Q: What does r2SCAN give for Ga_Mo in A15 Mo₃Ir (1 in every 24 substituted)?
A: The density of states within about 0.4 eV of the Fermi level is 0.951 states/eV per atom.

Q: What does r2SCAN give for neutral Ti_V in tetragonal Ti₂VB₂ (space group P4/mbm) (30-atom simulation cell)?
A: The density of states within about 0.4 eV of the Fermi level is 0.854 states/eV per atom.

Q: What does r2SCAN give for the (110) tetragonal ordered ZnSe₀.₅Te₀.₅ surface (space group I4̄2d) (t_film = 10.4 Å)?
A: The surface energy is 0.36 J/m2.

Q: What does r2SCAN give for a neutral Al vacancy (site 3 of 3) in Ga3Al3P4As2 (space group P3m1) (48-atom cell, from the pure elements) (remark: doubtful)?
A: The formation energy is 4.24 eV.